H-saturated Si(100)-2×1 (two H per dimer, one on each Si), band of the bend of CH bonded to two C and Ru (mixed with the C-C stretch of CH bonded to two C and Ru; the 4th highest in wavenumber of 6 such; 2 modes per cell) at the reacting site after the step Si-H* + RuCp2 → Si-Ru(C5H5)* + CpH, cell area 1.2 nm²; r2SCAN+rVV10 (remark: the product may have lower forms); harmonic wavenumber (intensity-weighted mean): 1010 cm-1; harmonic wavenumber with D in place of H: 775 cm-1
α-cristobalite SiO2(101) with a single-silanol density of 4.9 nm⁻², gain peak (mostly the O-H stretch of OH bonded to Si) in the infrared difference spectrum (after less before, reacting groups only, field normal to the surface, 20 cm-1 line width) of the step O-H* + SiMe3Cl → O-SiMe2Cl* + CH4, cell area 1.6 nm²; r2SCAN+rVV10 (remark: such values missed their lab check in r2SCAN+rVV10; the product may have lower forms); harmonic wavenumber: 3785 cm-1